1. α-aluminum(III) oxide (No. 167), yttrium substituting for aluminum adjacent to nitrogen substituting for oxygen (YAl–NO), charge 0, spin 1/2, about C1 symmetry, nucleus: O with 4 Al at 1.86 to 1.97 Å, 2.62 Å from the atom with the most spin: HSE06 Fermi contact hyperfine coupling a$_{iso}$ of ¹⁷O -9.32 MHz, electron–nuclear dipolar coupling constant T for ¹⁷O (A∥ = A$_{iso}$ + 2T) -5.81 MHz, nuclear quadrupole coupling constant of ¹⁷O 2.40 MHz, asymmetry parameter η 0.51, Voronoi spin population of the atom 0.031 electrons, s-projected spin magnetization within the atom's PAW sphere 0.001 electrons
2. monoclinic zirconium(IV) oxide (No. 14), ruthenium substituting for zirconium (RuZr), charge +2, spin 1, about C1 symmetry, nucleus: O with 1 Ru at 2.11 Å, 3 Zr at 2.22 to 2.32 Å and 2 O at 2.38 to 2.40 Å, 2.11 Å from the atom with the most spin: r²SCAN on HSE06 geometries (remark: the ground state is unsure; in a test radical the isotropic part was over 25% off the all-electron value) Fermi contact hyperfine coupling a$_{iso}$ of ¹⁷O 1.18 MHz, electron–nuclear dipolar coupling constant T for ¹⁷O (A∥ = A$_{iso}$ + 2T) 3.99 MHz
3. baddeleyite-type hafnium(IV) oxide, bromine substituting for oxygen (BrO), charge +2, spin 1/2, on the O site with 3 Hf at a mean 2.08 Å, about C1 symmetry, nucleus: O with 3 Hf at 2.09 to 2.16 Å, 4.42 Å from the atom with the most spin: PBEsol on HSE06 geometries (remark: this charge is never the stable one) Fermi contact hyperfine coupling a$_{iso}$ of ¹⁷O -3.98 MHz, electron–nuclear dipolar coupling constant T for ¹⁷O (A∥ = A$_{iso}$ + 2T) -7.42 MHz, nuclear quadrupole coupling constant of ¹⁷O -1.17 MHz, Voronoi spin population of the atom 0.048 electrons